| formula | case | theory | remark | result |
|---|---|---|---|---|
| Cu adatom at a close-packed Au(100) step | - | RPBE | the same calculation in r2SCAN+rVV10 missed its lab check on barriers | diffusion barrier for hops on the terrace above the step 0.674 eV; ledge diffusion barrier, hopping at the foot of the step 0.455 eV; Ea for step descent by hopping (initial state at the upper step edge) 0.767 eV; saddle-point energy for hopping down the step relative to the terrace-diffusion saddle point 0.078 eV; interlayer diffusion barrier by the exchange (push-out) mechanism, from the upper step edge 0.291 eV; Ehrlich–Schwoebel barrier for exchange (step-descent saddle energy minus terrace saddle energy) -0.398 eV |
| isolated slab with 2 metal-atom layers built from bulk P42/nmc HfO2 in the (110) orientation | indexing cell: 3.6 × 3.6 × 5.2 Å, in-plane lattice: relaxed, reference area: as cut, surfaces: bare | LDA on r²SCAN+rVV10 geometries | not checked against measurements | parent bulk phase energy with the monoclinic (P21/c) bulk set to zero 114.6 meV per cation |
| α-cristobalite SiO2(101) surface with 4.9 single silanol groups/nm² | reaction La-O-H* + TiCl4 → La-O-TiCl3* + HCl (next cycle's ligand exchange; following O-H* + LaCp3 → O-La(C5H5)2* + CpH and then O-La(C5H5)2* + H2O → O-La(C5H5)(OH)* + CpH and then O-La(C5H5)(OH)* + H2O → O-La(OH)2* + CpH; the grafted La is bonded to two O and two OH of the surface), 1.63 nm² surface cell | transition-state theory on rev-vdW-DF2//r²SCAN+rVV10 | r2SCAN+rVV10 missed its lab check on barriers; a lower path may exist; the products lie above the transition state; the starting surface has a lower form | log10(k/s⁻¹) from the adsorbed state at 100 °C 5.7; log10(k/s⁻¹) from the adsorbed state at 200 °C 7.3; log10(k/s⁻¹) from the adsorbed state at 300 °C 8.3; log10(k/s⁻¹) from the adsorbed state at 400 °C 9.0 |
| reaction SiN(CH3)2* + H* → HN(CH3)2* + Si* on Ni/Si-terminated NiSi(010) (axes b < a < c) | - | r²SCAN+rVV10//rev-vdW-DF2 | the same calculation in rev-vdW-DF2 missed its lab check; the saddle is only one stage's, and another may be higher; DFT didn't follow the whole path | reaction barrier referenced to the separately adsorbed reactants 1.92 eV |
| gas-phase dissociative electron attachment e⁻ + FeCpH(CO) → FeCp(CO) + H⁻ | - | CCSD(T)//ωB97X-D3(BJ) | not checked against measurements; some of this molecule's thresholds have a large triples correction | thermochemical threshold at 0 K 1.65 eV |
| the reaction TiF* + H* → Ti* + HF* on Si/Ti-terminated Ti5Si3(0001) | - | harmonic transition-state theory on optB88-vdW//rev-vdW-DF2 | the same calculation in rev-vdW-DF2 missed its lab check on barriers; the program warned about an electronic state | log₁₀(k1/s⁻¹), forward step, per site with θ = 1 for each adsorbed reactant, T = 200 °C -20.1; log₁₀(k1/s⁻¹), forward step, per site with θ = 1 for each adsorbed reactant, T = 300 °C -14.0; log₁₀(k1/s⁻¹), forward step, per site with θ = 1 for each adsorbed reactant, T = 400 °C -9.8; common logarithm of the rate constant of the back reaction in s⁻¹ per site, at 300 °C and unit coverages 13.1 |
| S at a (10-13)[1-210] STGB in hcp Ru | substitutional (Ru replaced), solute loading 4.5 atoms per nm² | PBEsol + Landauer transport | the same calculation in r2SCAN missed its lab check on pure metals' clean boundaries; may not be converged | solute-induced increase in specific grain boundary resistance 0.277 fΩ m²; resistance–area product (RA) 0.598 fΩ m²; average reflection probability R 51.1 %; conductance per area from the Landauer formula 0.8548 ×10¹⁵ S/m² |
| isolated Co adatom on clean β-Si3N4(0001) | - | r²SCAN+rVV10 | this method missed its lab check on metal adatoms; the surface is metastable, as it has a lower form; one such structure, met by chance | Ead from the free atom, after surface incorporation or rearrangement -4.633 eV |